Computed values

TiMo2 intermetallic in I4/mmm, (110) face, slab thickness = 8.8 Å
functional: DFT-LDA
theoretical band gap: 0.00 eV

Ag2BBaSe4 in I-42m
functional: HSE
theoretical band gap: 0.00 eV

HgSnBi2, (11-20) film, about 9 Å thick ({110} on the underlying cubic axes), with Mg for the outermost Hg
functional: HISS
theoretical band gap: 0.00 eV

W2Al intermetallic, film with its surfaces parallel to the (11-20) planes, approx. thickness: 13 Å, orientation: {110} (parent cubic basis), substitution: Pt for outermost Al
functional: r²SCAN
theoretical band gap: 0.00 eV

Ti6Sn2O (titanium tin oxide) in Fm-3m
functional: HSE
theoretical band gap: 0.00 eV

Pt4Co3NiGa4 in P-1
functional: HSE
theoretical band gap: 0.00 eV

As4Cd2GeSn in P-42m
functional: WC
theoretical band gap: 0.00 eV

Br3F3Ti2 in Amm2
functional: r2SCAN+D3(BJ)
theoretical band gap: 0.56 eV

GeNi2SiTa2 in Pmc21, (110) face, slab thickness = 9.8 Å
functional: HSE
theoretical band gap: 0.00 eV

Ti4AuInC2 (titanium gold indium carbide) in P-6m2, (11-20) face, slab thickness = 7.7 Å
functional: r²SCAN
theoretical band gap: 0.00 eV

Cu4GeSe8SiZn2 in Amm2
functional: r²SCAN
theoretical band gap: 0.28 eV

BeCu intermetallic in Pm-3m, (110) face, slab thickness = 15.1 Å
functional: HSE
theoretical band gap: 0.00 eV

ordered Hf0.5Zr1.5Pd in P4mm, (110) face, slab thickness = 9.3 Å
functional: HSE
theoretical band gap: 0.00 eV

Ta5W4Zn intermetallic, film with its surfaces parallel to the (101) planes, approx. thickness: 13 Å, orientation: {510} (parent cubic basis), substitution: Hf for outermost Ta
functional: r²SCAN
theoretical band gap: 0.00 eV

ZrV2SnSe8 (zirconium vanadium tin selenide) in C2, two-dimensional crystal, 2 ML
functional: HSE06+D3(BJ)
remark: doubtful: the cells may differ in a second way, such as a distortion that only some of them made, so their differences needn't come from the stated change
theoretical band gap: 0.69 eV

Ti3Ga intermetallic in Pm-3m, (111) face, slab thickness = 13.7 Å
functional: HISS
theoretical band gap: 0.00 eV

S2SnTe2W in Cm
functional: HSE12s
theoretical band gap: 0.00 eV

ordered Hg0.25Cd0.75S in Amm2
functional: PBEsol+D3
theoretical band gap: 0.54 eV

CaTiF6 (calcium hexafluorotitanate), film with its surfaces parallel to the (001) planes, around 8 Å in thickness
functional: TASK
theoretical band gap: 6.12 eV

BaNiSi in Cmce
functional: r²SCAN
theoretical band gap: 0.00 eV

Ga2V2O7 in C2/m, (110) surface, 9.7 Å film
functional: HSE
theoretical band gap: 0.91 eV

BaIO6Rh in P312, (11-20) face, slab thickness = 10.5 Å
functional: r²SCAN
theoretical band gap: 1.02 eV

LiLuTe2 (lithium lutetium telluride) in P-3m1
functional: HSEsol
theoretical band gap: 1.61 eV

SbSc5Te4 in I4/m, (001) face, slab thickness = 8.7 Å
functional: HISS
theoretical band gap: 0.00 eV

CsTiTe2 in C2/c
functional: GGA-PBEsol
theoretical band gap: 0.25 eV

Li2ZnSiS4 in I-4
functional: HSE
theoretical band gap: 4.48 eV
measured: Li2ZnSiS4 (orthorhombic): band gap = 3.9 eV

Pd8SnAs2 (palladium tin arsenide) in P-1, (100) face, slab thickness = 8.9 Å
functional: r²SCAN
theoretical band gap: 0.00 eV

RhCu5Al6 intermetallic in Cmmm
functional: HSE
theoretical band gap: 0.00 eV

Pt2PdNi6 intermetallic in P42/mnm
functional: optPBE-vdW
theoretical band gap: 0.00 eV

YAlN2 (yttrium aluminum nitride) in Pna21, (010) face, slab thickness = 10.5 Å
functional: optB88-vdW
theoretical band gap: 2.27 eV

CaPdCuGa2 intermetallic in I-4m2, (100) face, slab thickness = 8.5 Å
functional: r²SCAN
theoretical band gap: 0.00 eV

TlSe-type In0.5Ga0.5Se in I4/mcm, (100) face, slab thickness = 4.1 Å
functional: HSE
theoretical band gap: 0.36 eV